Formula & System & Method & Remark & Relative energy E_rel with the polar configuration as reference [meV per 4-atom cell] \\
\hline
an SnS-type monolayer of GeS & at -2% biaxial strain, in a form with no polar shift, on the polar form's lattice & HSE06 on r²SCAN+rVV10 geometries & not checked against measurements & 735.14 \\
2D SnSe (monolayer, SnS prototype) & in a form with no polar shift, on its own relaxed lattice & DFT-LDA & not checked against measurements; it has no polar well & 0.00 \\
an SnS-type monolayer of GeSe & at -2% strain along the zigzag axis with the other axis held, in a form with the polar displacement turned along the zigzag axis, on the polar form's lattice & DFT (PBEsol) & not checked against measurements & 28.06 \\
SnS-type phase of monolayer SnS & at -2% strain along the zigzag axis with the other axis held, in a form with the cell's two metals shifted opposite ways, on the polar form's lattice & r²SCAN+rVV10 & not checked against measurements & 71.48 \\
an SnS-type monolayer of SnTe & at -2% strain along the armchair axis with the other axis held, in a form with no polar shift, on the polar form's lattice & DFT (PBEsol) & not checked against measurements; it has no polar well & 0.00 \\